Q: What does HSE06 give for Cd$_2$HgS$_2$Se (Imm2, No. 44)?
A: The calculated min. direct gap is 1.177 eV.

Q: What does HSE06 give for Ga$_5$InP$_5$Sb (P3m1, No. 156)?
A: The calculated min. direct gap is 0.447 eV and the hole conductivity effective mass (directional harmonic mean) is 0.214 m_e.

Q: What does GW (G₀W₀@HSE06) give for BiCs$_2$OF$_5$ (I4mm, No. 107)?
A: The calculated min. direct gap is 5.752 eV.

Task: estimate the LDA result for Zn$_3$Cd$_2$STe$_4$ (R3m, No. 160).
Answer: calculated min. direct gap 0.170 eV

Task: estimate the evGW@r2SCAN result for Zn4SSe3 (P3m1) (-1.5% biaxial strain in the (0001) plane).
Answer: calculated min. direct gap 3.086 eV

Q: What does PBEsol0 give for MgZrN2 (R-3m) (-1% biaxial strain in the (0001) plane)?
A: The calculated min. direct gap is 3.732 eV.

Q: What does r²SCAN give for Cd$_2$MgSbClI$_2$ (Pm, No. 6)?
A: The calculated min. direct gap is 1.100 eV.

Experiment gives Kr (solid, Fm-3m) at ambient pressure a band gap of 11.6 eV (single crystal).
Task: estimate the ωB97X result for Kr (P6$_3$/mmc, No. 194) (under 3 GPa).
Answer: calculated min. direct gap 13.34 eV

Q: What does r²SCAN give for RhMnTiGe (F$\bar{4}$3m, No. 216)?
A: The calculated min. direct gap is 0.547 eV.

Task: estimate the LDA result for Al$_2$InScN$_4$ (P$\bar{4}$m2, No. 115).
Answer: calculated min. direct gap 2.226 eV

Task: estimate the B3LYP result for Al$_4$As$_3$Sb (R3m, No. 160) (cell parameters taken from Ga$_4$As$_3$Sb).
Answer: calculated min. direct gap 1.978 eV

Q: What does HSE06+D3(BJ) give for Sb$_4$S$_3$SeTe$_2$ (R3m, No. 160) (+5.4% shear, axes [11$\bar{2}$0] and [1$\bar{1}$00])?
A: The calculated min. direct gap is 0.404 eV.

Task: estimate the r²SCAN result for AcAgOSe (P4/nmm) (+1.5% biaxial strain in the (110) plane, other dimensions held).
Answer: calculated min. direct gap 1.402 eV

Task: estimate the r²SCAN result for Sn$_2$Pb$_3$SeTe$_4$ (R$\bar{3}$m, No. 166) (+1.6% equibiaxial strain in (11$\bar{2}$0), other strain components zero).
Answer: calculated min. direct gap 0.654 eV

Task: estimate the r2SCAN+rVV10 result for Mg2HgN2 (C2/m).
Answer: calculated min. direct gap 1.719 eV

Q: What does HSE06 give for Sn$_2$GeSi (R3m, No. 160) ((0001) biaxial strain, ε = +1.5%)?
A: The calculated min. direct gap is 0.175 eV.

Q: What does HSE06 give for In$_2$MgGeO$_6$ (R3, No. 146)?
A: The calculated min. direct gap is 3.804 eV.

Q: What does HSE06 give for NaScTe$_2$ (R3m, No. 160)?
A: The calculated min. direct gap is 2.111 eV.

Q: What does vdW-DF2 give for Hf$_4$N$_4$At$_3$Br (Fmm2, No. 42)?
A: The calculated min. direct gap is 1.378 eV.

Q: What does LDA (VWN) give for HgO (P3221)?
A: The calculated min. direct gap is 1.459 eV.

Q: What does B3PW91 give for CdKRbO$_2$ (I4mm, No. 107)?
A: The calculated min. direct gap is 3.409 eV.

Task: estimate the optB88-vdW result for AuK$_4$Br$_2$Cl (P2/m, No. 10) (cell parameters taken from Rb$_4$AuBr$_2$Cl).
Answer: calculated min. direct gap 3.321 eV

Task: estimate the GW (G₀W₀@r2SCAN) result for Ba2CdSeO6 (Fm-3m).
Answer: calculated min. direct gap 1.601 eV

Task: estimate the HISS+SOC result for Sn$_6$STe$_5$ (P$\bar{3}$m1, No. 164) (cell parameters taken from Pb$_6$STe$_5$).
Answer: calculated min. direct gap 0.306 eV